Computed values

Within LAK on r2SCAN geometries, an O atom (bonded to 2 Ga and 1 Zn; 2.80 Å from the defect) at an O vacancy holding one H (charge -1; as H on metal; the missing O was bonded to 3 In and 1 Ga; nearest metals Ga at 2.0 Å, In at 2.2 Å, In at 2.3 Å, In at 2.7 Å and In at 3.0 Å) in amorphous InGaZnO4 of low density (5.53 g/cm³) (remark: such values missed their lab check; a learned potential made the glass; metals trap two of the electrons, and in HSE06 such forms are almost never as stable as charge +1) is found to have a C_Q (e²qQ/h) of ¹⁷O of 4.55 MHz.